Computed values

formula, space group, method, result
Ba2Sc2Ge2O, I4/mmm, r²SCAN+rVV10, volume 24.4 Å³/atom
LaMg11In, C2/m, r²SCAN, nearest neighbours (Mg–In) 2.94 Å; nearest neighbours (Mg–Mg) 2.94 Å; nearest neighbours (La–Mg) 3.63 Å